Simulation summary

r²SCAN+SOC gives scandium substituting for titanium in hexagonal In₃Ir₂Ti₃ in #189 (substituted fraction x = 1/9) an average DOS within approximately ±0.4 eV of the Fermi level of 0.423 states/eV per atom. DFT-r2SCAN gives a neutral Al vacancy (site 2 of 2) in Sc12GaAl3 in P4/mmm (32-atom cell) an average DOS within approximately ±0.4 eV of the Fermi level of 1.429 states/eV per atom. DFT-PBEsol gives Ca2HfIr3 in P63/mmc an average DOS within approximately ±0.4 eV of the Fermi level of 0.657 states/eV per atom, a Voigt–Reuss–Hill shear modulus of 52.31 GPa, a Young's modulus E in the Hill approximation of 140.2 GPa, an elastic modulus C11 of 241.5 GPa, an elastic modulus C12 of 94.69 GPa and an elastic modulus C13 of 96.52 GPa. BEEF-vdW predicts that a neutral lanthanum vacancy defect (8-fold site) in tetragonal La₈SiBi₅ in #82 (calculated in a cell of 28 atoms) has an average DOS within approximately ±0.4 eV of the Fermi level of 0.924 states/eV per atom. DFT (LDA) gives monoclinic Ag₂Y₃Si₄ in #12 an average DOS within approximately ±0.4 eV of the Fermi level of 0.385 states/eV per atom. DFT-HSE06 gives monoclinic In₅As₃Sb₂ in #12 an average DOS within approximately ±0.4 eV of the Fermi level of 0.454 states/eV per atom. DFT-HSE06 predicts that Pd substituting for Cu (site 2 of 5) in SrZrCu10 in Pmmm (1 in 20) has an average DOS within approximately ±0.4 eV of the Fermi level of 0.406 states/eV per atom. r²SCAN+D3(BJ) predicts that a neutral yttrium vacancy defect (next to 2 Ga, 6 Rh and 6 Y) in monoclinic GaRh₅Y₆ in #12 (calculated in a cell of 24 atoms) has an average DOS within approximately ±0.4 eV of the Fermi level of 0.581 states/eV per atom.